We ran PET-OMat-S (machine-learned potential) on Mo2CrN [P6_3/mmc] and found that its min. optical phonon freq. at Γ (imag. as negative) is -109.9 cm-1.
We ran PET-MAD-S 1.6+D3(BJ) (machine-learned potential) on SrLiTeF [P4/nmm] and found that its min. optical phonon freq. at Γ (imag. as negative) is 77.05 cm-1.